DFT results

crystal & symmetry & functional & remark & HSE06-calculated average altermagnetic (AM) splitting of opposite-spin bands [eV] \\
\hline
MnVO$_{5}$As & C2/c, no. 15 & a study of an altermagnet's splitting in HSE06 (with r²SCAN's k-mesh correction) & from a coarse k-mesh & 0.065 \\
TlReCl6 & C2/c & a test of r²SCAN+rVV10's magnetic order (no splitting calculated) & - & 0.000 \\
pyrochlore manganese pyroantimonate & - & a test of r²SCAN+U's magnetic order (no splitting calculated) & - & 0.000 \\
FeTlBr$_{3}$ & Pnma, no. 62 & a study of an altermagnet's splitting in HSE06 (with r²SCAN+U+rVV10's k-mesh correction) & - & 0.006 \\
CuMn$_{2}$NaP$_{2}$ & P4/nmm, no. 129 & a test of r²SCAN's magnetic order (no splitting calculated) & - & 0.000 \\
Mo2BrF5 & I41md & a study of an altermagnet's splitting in HSE06 (with r²SCAN+U's k-mesh correction) & - & 0.053 \\
WCl$_{3}$ (tungsten(III) chloride) & R-3c, no. 167 & a study of an altermagnet's splitting in HSE06 (with r²SCAN+U's k-mesh correction) & - & 0.024 \\
Rh$_{4}$Mn$_{3}$LaO$_{12}$ & Im-3, no. 204 & a test of r²SCAN+U's magnetic order (no splitting calculated) & - & 0.000 \\
RuTiSr$_{2}$O$_{6}$ & P4/mbm, no. 127 & a test of r²SCAN's magnetic order (no splitting calculated) & - & 0.000 \\
MoCrBr$_{6}$ & P4$_{2}$/m, no. 84 & a test of r²SCAN+U+rVV10's magnetic order (no splitting calculated) & - & 0.000 \\
FeOCl (iron oxychloride) & Pmmn, no. 59 & a test of r²SCAN+U's magnetic order (no splitting calculated) & - & 0.000 \\
NdMnSbO & P4/nmm & a test of r²SCAN's magnetic order (no splitting calculated) & - & 0.000 \\